First-principles data

Formula & Space group & Case & Functional & Result \\
\hline
TiPI & P3m1 & sheet, 3 layers & DFT (LDA) & cleavage energy 0.45 J m⁻² \\
Cs2PbCdBr2Cl4 & P4/mmm & - & DFT-PBE & hole eff. mass (directional harmonic avg.) 0.370 m_0 \\